When bis(ethylcyclopentadienyl)ruthenium adsorbed on a full inhibitor layer of (diethylamino)trimethylsilane (bound by SiMe3(NEt2) + H* → SiC3H9* + C4H11N; 2.8 per nm²) on non-crystalline SiO2 with 4.1 surface OH groups per square nanometer (supercell area of 1.45 nm²) is calculated with transition-state theory on ωB97M-V//r2SCAN+rVV10 (remark: not checked against measurements; one patch of a glass that a learned potential made; the slab has a lower form; with estimated vibrations), the log10 k_des (k_des in s⁻¹) for desorption of the intact molecule at 150 °C is 10.6, the log10 k_des (k_des in s⁻¹) for desorption of the intact molecule at 250 °C is 12.1 and the log10 k_des (k_des in s⁻¹) for desorption of the intact molecule at 350 °C is 13.1. We ran optB88-vdW//rev-vdW-DF2 on the surface reaction acac(ads) + O(ads) → CH3C(O)CHC(CH2)O(ads) + OH(ads) on Ru(10-11) (acac: acetylacetonate) (remark: the same calculation in rev-vdW-DF2 missed its lab check) and found that its activation energy relative to the separately adsorbed reactants is 1.15 eV. We ran HSE06 ΔSCF on r2SCAN+rVV10 geometries on an O atom (in ClMoO2; bonded to Mo, and to Hf of the surface) of the adsorbed product of the step O-H* + MoO2Cl2 → O-MoO2Cl* + HCl on hydroxylated m-HfO2(001) slab with 7.6 bridge-bonded OH per nm² of surface (adsorption density 0.95 nm⁻²) (remark: its lab check passed, but had no case like this; the product may have lower forms) and found that its oxygen 1s ionisation energy referred to the adsorbate-free surface's vacuum level after calibration against a single measured line is 536.12 eV and its binding energy offset of the oxygen 1s photoemission peak from the substrate's own peak is 0.81 eV. When a C atom (in C8H27MoN4; bonded to 3 H and N; one of 8 alike) of reacted Mo(NMe2)4 (turned into C8H27MoN4 (with H3 from the slab, on O)) on TiN(111), with a full layer of O in the places of the next N, and H on one O in three (coverage 1.08 per nm²) is calculated with r2SCAN+rVV10 (remark: an idealized termination; other products may be lower), the minimum C–H bond length is 1.09 Å, the longest C–H bond is 1.10 Å, the interatomic distance between bonded C and N atoms is 1.48 Å and the vertical position with respect to the top non-H surface atom prior to adsorption is 2.8 Å. We ran RPBE//rev-vdW-DF2 on the reaction Si3H8(a) → SiH3SiH2SiH2(a) + H(a) on IrSi(011), Si termination, b < a < c axis convention (remark: it probably has a faster way to split; no saddle was found on the path; the top lies below the separated reactants or products) and found that its highest energy on the proposed pathway, relative to the vapour-phase reactant is 0.40 eV. We ran r2SCAN-D4/SMD//B3LYP-D4 with no outer waters and a literature proton hydration energy on the aqueous equilibrium [Ge(H2PO4)(OH)3(H2O)] ⇌ [Ge(HPO4)(OH)3]⁻ + H2O + H⁺ (ligand, in any protonation state: phosphate) (remark: the same calculation in ωB97M-V/SMD missed its lab check; the method's mean absolute error on like measurements is 4.0 log units) and found that its ionisation constant pKa at 25 °C is -0.3. When an isolated system of one neutral vanadium atom and one neutral krypton atom (lowest of the calculated electronic states) is calculated with scalar-relativistic r2SCAN, the ε_HOMO(R = 0.25 Å) is -2.05 eV, the ε_HOMO(R = 0.3 Å) is -3.41 eV, the ε_HOMO(R = 0.35 Å) is -3.09 eV, the ε_HOMO(R = 0.4 Å) is -2.42 eV, the ε_HOMO(R = 0.45 Å) is -2.24 eV and the ε_HOMO(R = 0.5 Å) is -2.30 eV. We ran RPBE + a Boltzmann size-effect model on YCu2Si2 (space group I4/mmm) (monocrystalline, zero surface specularity, mean over crystallographic orientations) (remark: not checked against measurements; its bulk resistivity comes from a calculation that missed its lab check) and found that its film resistivity ρ at t = 5 nm, T = 295 K is 25.7 μΩ cm, its film resistivity ρ at t = 10 nm, T = 295 K is 18.6 μΩ cm, its film resistivity ρ at t = 20 nm, T = 295 K is 14.6 μΩ cm and its film resistivity ρ at t = 50 nm, T = 295 K is 12.1 μΩ cm. We ran optB88-vdW//rev-vdW-DF2 on the surface reaction CH3CH2NHCH3* → CH3CHNHCH3* + H* on the Ni-terminated δ-Ni2Si(100) surface (axes b < a < c) (remark: the same calculation in rev-vdW-DF2 missed its lab check) and found that its reaction barrier measured from the adsorbed reactant is 1.22 eV and its TS energy vs. gas-phase reactant is -0.38 eV. We ran PBEsol + Boltzmann transport with a constant mean free path on ScRh3B (space group Pm-3m) (structure optimized with r2SCAN) (remark: not checked against measurements) and found that its transverse orbital magnetoresistance Δρ/ρ at Bλ = 100 T nm (averaged over three axes) is 0.94 %, its transverse orbital magnetoresistance Δρ/ρ at Bλ = 1000 T nm (averaged over three axes) is 26 %, its relative resistivity change from orbital motion in a longitudinal magnetic field, averaged over three axes at Bℓ = 100 T nm is 0.74 % and its relative resistivity change from orbital motion in a longitudinal magnetic field, averaged over three axes at Bℓ = 1000 T nm is 20 %. We ran transition-state theory on r2SCAN on r2SCAN+rVV10 geometries on one HF molecule in a-SiCN:H (39 at.% H, Si36N22C28H54) (remark: not checked against measurements; the glass is a bond-switching model; for the intact gas, which may also react with the glass; uncertain by an order of magnitude or more; a real film may be far more permeable; in some cells a lower path may be missing, or the barrier is only a lower bound for its path, or the top is approximate, as no saddle converged, or what the saddle joins is unconfirmed) and found that its log₁₀[P/(mol m⁻¹ s⁻¹ Pa⁻¹)] for the dilute gas at 200 °C, 5-cell median is -13.7 and its log₁₀[P/(mol m⁻¹ s⁻¹ Pa⁻¹)] for the dilute gas at 400 °C, 5-cell median is -13.7. When the aqueous cleavage of the Si-Cl bond of Si(OSiH3)(OH)2-Cl (a cluster model of SiO2 with leftover Cl) by F⁻ (microsolvated by 3 extra waters, 1 mol/L etchant, associative route) is calculated with DLPNO-CCSD(T)/CBS//B3LYP-D4 plus ωB97M-V/SMD solvation (remark: this method missed its lab check), the ΔG of the reactant complex vs. separated reactants (25 °C) is 12.2 kJ/mol, the free energy of the Si–F bond-forming transition state TS1 relative to the isolated reactants at 25 °C is 31.1 kJ/mol, the relative Gibbs energy of the intermediate adduct (25 °C, separated reactants taken as zero) is -7.3 kJ/mol, the Gibbs energy of the Si–Cl cleavage transition state (TS2) at 25 °C measured from the reactants at infinite separation is -6.1 kJ/mol and the ΔG_PC relative to isolated reactants (T = 25 °C) is -67.0 kJ/mol. We ran DFT (r2SCAN) on H interstitial in amorphous In-Ga-Zn-O (In:Ga:Zn = 3:1:2) (charge state 0, H bonded to Zn (1.73 Å), closest O 2.24 Å away from H) (remark: a learned potential made the glass) and found that its q_Bader(H) is -0.10 e. We ran PBEsol at r2SCAN's lattice on interstitial H in monoclinic ZrO2 (space group P21/c) (charge +1, C1 symmetry, local vibrational mode: the 2nd highest of 2, a bend or wag of H across its bond to O) and found that its vibrational frequency in the harmonic approximation is 901 cm-1. We ran transition-state theory on optB88-vdW//r2SCAN+rVV10 on MoCl5 adsorbed on a full inhibitor layer of ethanol (bound by EtOH + OH* → C2H5O* + H2O; 5.6 per nm²) on Cu2O(100) with a bridging OH density of 5.6 nm⁻², as a model of the native oxide on Cu (10 Pa gas pressure, 1.43 nm² cell) (remark: not checked against measurements; the adsorbed precursor is ionized, so this holds only at about one per cell; with estimated vibrations) and found that its log10 of the equilibrium site occupancy (fraction of sites) by the intact molecule at 400 °C, neglecting reactions is -5.5. When a surface Si atom (bonded to 3 Si, and to C of the adsorbate; 0.4 Å below the adsorbate-free surface's top heavy atom) beside intact adsorbed HCOOH on bare Si(100) slab with p(2×2) dimer buckling (adsorption density 0.85 nm⁻²) is calculated with PBEsol ΔSCF on r2SCAN+rVV10 geometries (remark: at best metastable, as a reacted form is lower), the silicon 2p3/2 ionisation energy referred to the adsorbate-free surface's vacuum level after calibration against a single measured line is 104.10 eV and the binding energy offset of the silicon 2p3/2 photoemission peak from the substrate's own peak is -0.24 eV. When an O atom (bonded to 1 In, 1 Ga and 1 Zn at 1.83 to 2.06 Å) in amorphous InGaZnO4 with a low mass density of 5.53 g cm⁻³ (defect-free, melt-quenched sample 7) is calculated with HSE06 on r2SCAN geometries (remark: such values missed their lab check; a learned potential made the glass), the ¹⁷O QCC (C_Q) is 4.98 MHz. When the reaction C2H5* → C2H5(g) (desorption of a radical) at a surface N adatom on otherwise H-passivated AlN(0001) slab with the 2×2 N-adatom structure (H bonded to a neighbouring Al, A = 1.00 nm² per cell) is calculated with ωB97M-V//r2SCAN+rVV10 (remark: not checked against measurements), the desorption energy (E_des) is 4.32 eV. When solid BeCl2 (chain structure, space group Ibam, 2 formula units per primitive cell) is calculated with r2SCAN-D4//rev-vdW-DF2 (remark: the same calculation in rev-vdW-DF2 missed its lab check on differences between like compounds; melting and decomposition are ignored), the log10 of the 25 °C saturation vapor pressure in Pa is -8.2, the log10 of the 250 °C saturation vapor pressure in Pa is 1.4, the log10 of the 300 °C saturation vapor pressure in Pa is 2.6, the log10 of the 350 °C saturation vapor pressure in Pa is 3.6 and the T_sub(P_vap = 1 Torr) is 552 K. When Mo(N(CH3)2)3(NH) adsorbed on Mo/N-terminated β-Mo2N(001) is calculated with RPBE//rev-vdW-DF2 (remark: the same calculation in rev-vdW-DF2 missed its lab check), the formation energy ΔE_f with respect to solid molybdenum and gaseous CH4, NH3 and H2 is 6.55 eV. When rs-Ga0.75Sc0.25N with 4.17 cation% In (0 GPa, Ga34Sc12In2N48 quasirandom supercell, single configuration) is calculated with DFT (PBEsol) (remark: not checked against measurements), the unit-cell parameter a is 4.312 Å. When the tetragonal P42/nmc phase of ZrO2 with Gd (6.25% of cation sites) and Ti (3.12% of cation sites), charge-balanced by vacancies on 1.56% of the O sublattice (0 GPa, Zr29Gd2TiO63 quasirandom supercell, single configuration) is calculated with DFT (r2SCAN) (remark: the same calculation in r2SCAN+rVV10 missed its lab check), the tr(ε^S)/3 (static, relative) is 41.2, the smallest principal component of the clamped static dielectric tensor is 21.4, the intermediate principal value of the clamped static dielectric tensor is 47.3 and the highest principal component of the static clamped-strain permittivity is 54.9. When an O atom (neighbours Zn at 1.93 Å (which has 3 O), Zn at 1.97 Å (4 O), Zn at 1.98 Å (3 O), Zn at 2.07 Å (4 O); 6.03 Å from the defect) at an O vacancy holding one H (charge 0; as H on metal; the missing O was bonded to 1 In, 1 Ga and 2 Zn; nearest metals Zn at 1.9 Å, Ga at 2.0 Å, In at 2.1 Å, Zn at 2.3 Å and Zn at 3.4 Å) in amorphous In-Ga-Zn-O (In:Ga:Zn = 1:1:2) is calculated with HSE06 on r2SCAN geometries (remark: not checked against measurements; a learned potential made the glass; it may ionize in a larger cell; this form is never the stable one in HSE06), the ¹⁷O isotropic hyperfine coupling constant is -54.3 MHz, the smallest-magnitude principal value of the ¹⁷O hyperfine tensor is -46.4 MHz, the principal ¹⁷O HFCC (middle in magnitude) is -46.7 MHz and the largest-magnitude principal component of the oxygen-17 hyperfine interaction is -69.8 MHz. When a Si dangling bond (backed by two N and one O) near the interface of Si4O5N2 on Si(001) (4.1 Å into the amorphous Si4O5N2 from interface 1) is calculated with hybrid DFT (HSE06) (remark: one site in one model), the total spin magnetization in charge state 0 is 1 μ_B, the distance from the Si atom to its nearest bonded neighbor, O, in the 0 charge state is 1.632 Å, the q_IAO(Si), charge state 0 is 1.22 e and the Hirshfeld spin moment of the Si atom carrying the most spin, charge state 0 is 0.67 μ_B. We ran PBEsol ΔSCF on r2SCAN+rVV10 geometries on a Cl atom (bonded to H, and to Al of the surface; donating an H bond to F) of intact adsorbed HCl on amorphous Al2O3 with 7.2 F atoms/nm² (adsorption density 0.90 nm⁻²) (remark: its lab check passed, but had no case like this; one small patch, and a learned potential made the glass; the surface is metastable, as it has a lower form; a bond of the surface opens) and found that its chlorine 2p3/2 ionisation energy referred to the adsorbate-free surface's vacuum level after calibration against a single measured line is 207.01 eV. When the reaction MoH2Cp2* → MoH2(Cp)* + (Cp)* on Mo(110) precovered with 4.6 H per nm² (1.75 nm² cell) is calculated with harmonic transition-state theory on optB88-vdW//rev-vdW-DF2 (remark: the same calculation in rev-vdW-DF2 missed its lab check on clean surfaces' barriers; may be too fast, as any rise to the separated fragments isn't counted), the log10 k_fwd (s⁻¹) at 200 °C is 10.4, the log10 k_fwd (s⁻¹) at 300 °C is 10.9, the log10 k_fwd (s⁻¹) at 400 °C is 11.2 and the log₁₀ of the reaction probability per gas-surface collision at 300 °C, without blocking by the layer is 0.0. When atomic N adsorbed on β-Si3N4(0001) with 6.0 F and 6.0 NH per nm² (coverage 0.67 per nm²) is calculated with r2SCAN+rVV10 (remark: not checked against measurements; a bond of the surface opens), the ΔE_ads (negative means binding) is -1.31 eV and the adsorption energy using one-half the total energy of free N2 as the zero is 3.48 eV. When Bi on C's site in C (space group Fd-3m) (charge +1, no free-carrier scattering, 1e20 defects/cm³, 300 K, relaxation-time approximation) is calculated with PBEsol (partly with r2SCAN force constants) + T-matrix and Boltzmann transport (remark: the same calculation in r2SCAN missed its lab check on dopants that give free carriers; from a small supercell, whose images affect the defect strongly), the 50% accumulation frequency of the lattice thermal conductivity is 14 THz and the mean free path below which phonons carry 50% of the heat is 110 nm. We ran rev-vdW-DF2 on the band of the C-C stretch of CH bonded to two C (mixed with the bend of CH bonded to two C; the highest in wavenumber of 3 such; 2 modes per cell) at the reacting site after the step aniline → NHPh* + H* (aniline dissociates at a bond to H) on bare Cu(111) surface (simulation cell of 0.9 nm²) (remark: such values missed their lab check in r2SCAN+rVV10; the product may have lower forms) and found that its intensity-weighted centroid of the harmonic frequencies is 1563 cm-1. When the gas-phase dissociation MoCp2Br → MoCpBr + Cp is calculated with B2GP-PLYP-D3(BJ)//ωB97X-D3(BJ) (remark: not checked against measurements), the 0 K bond dissociation energy is 3.93 eV. When gaseous AlBr2I is calculated with PBE0-D3(BJ), the bond length between the central Al atom and the ligand Br atom is 2.228 Å, the bond length between the central Al atom and the ligand I atom is 2.444 Å, the IAO charge on the central Al is 0.70 e and the Bader charge on the central Al is 2.26 e. When a Li_i center in β-gallium sesquioxide (space group C2/m) (q = +1, n_def = 1 × 10²⁰ cm⁻³, no scattering by free carriers) is calculated with r2SCAN + T-matrix and Boltzmann transport (remark: this method missed its lab check on dopants that give free carriers; the defect's scattering is probably a little low), the average phonon-defect scattering rate at 1.5 THz due to force-constant changes only is 1.3 ns⁻¹, the average phonon-defect scattering rate at 2 THz due to force-constant changes only is 7.8 ns⁻¹, the average phonon-defect scattering rate at 3 THz due to force-constant changes only is 64 ns⁻¹, the average phonon-defect scattering rate at 4 THz due to force-constant changes only is 58 ns⁻¹ and the average phonon-defect scattering rate at 6 THz due to force-constant changes only is 65 ns⁻¹.